Calculated properties

Crystal  Symmetry  Case  Method  Remark  Result
titanium disilicide  Cmcm, #63  Ge-on-Si substitution (Ge_Si), 4c silicon site, first neighbor another silicon atom 2.51 Å away  r2SCAN meta-GGA  not checked against measurements  E_f − E_f,min for Ge sites, Ti-rich limit bounded by zero native defect formation energy 0.02 eV; E_f − E_f,min for Ge sites, Si-rich limit bounded by zero native defect formation energy 0.02 eV; E_f − E_f,min for Ge sites at mid-range chemical potentials 0.02 eV
the reaction Co(Me-amd)2(g) → Co(s) + 2 CH3NC(CH3)NCH2(g) + H2(g)  -  Me-amd: N,N'-dimethylacetamidinate  rev-vdW-DF2  this method missed its lab check, putting depositions too far uphill  electronic energy of reaction 1.64 eV; Gibbs free energy of reaction at 200 °C and 1 bar partial pressure of each gas 0.07 eV; Gibbs free energy of reaction at 300 °C and 1 bar partial pressure of each gas -0.19 eV; Gibbs free energy of reaction at 400 °C and 1 bar partial pressure of each gas -0.45 eV
one gallium atom on free-standing monolayer 1H-MoS2 with a vacancy of one molybdenum and three of its sulfur neighbours (cut from the upper face)  -  -  rev-vdW-DF2 on r2SCAN+rVV10 geometries  the same calculation in r2SCAN+rVV10 missed its lab check  binding energy at the most stable site, relative to the free atom (positive = bound) 2.82 eV; energy at the penetration transition state, referenced to the free atom -2.29 eV; energy of the lowest-energy site referenced to the adatom on the pristine sheet -1.50 eV; energy relative to an adatom on the pristine sheet at the transition state for passing through -0.98 eV
(31-43) twin in hcp Hf  -  -  RPBE  not checked against measurements; may depend on the cell's size; the boundary is a wide layer  work of separation 2.71 J m-2